Calculated properties

formula; symmetry; system; theory; result; experiment
rhombohedral TiVN2; No. 166; spin polarisation off; r²SCAN; volume 9.0 Å³ per atom; -
Si: silicon with 2 C and 1 O added, and 1 Si removed, structure 9e3b41; -; -; PBEsol; energy from the start -0.35 eV; -
cubic YOs2; No. 227; (100) slab; GGA-PBE; surface energy 2.20 J/m²; -
GaSe containing 10^17.55 Cd atoms/cm³, grown at 900 °C and anion richness 1 (0 = anion-poor, 1 = anion-rich); -; -; r²SCAN; "log10 of the holes per cm³ 17.14; log10 of the solubility per cm³ 18.03; supersaturation -0.160 eV"; -
tetragonal KAlSe2; No. 122; -; r²SCAN; net moment 0.00 μB per atom; -
BiInF8; P6222; (10-12) surface; band alignment in G0W0 (on r²SCAN's bands); "ionisation energy by G0W0 12.27 eV; electron affinity by G0W0 at the most stable face 6.64 eV"; -
Pt3Co/Pd(111) under −1% strain; -; -; PBE; "d-band centre -2.22 eV; lowest exchange energy with the second layer -0.49 eV; height of OH above the scaling line 0.22 eV; overpotential of oxygen reduction 0.955 V; overpotential of hydrogen evolution 0.42 V"; -
HgTe; F-43m; -; GGA-PBE; theoretical band gap 0.00 eV; band gap 0.0 eV (zincblende, 298 K, zero-gap, direct)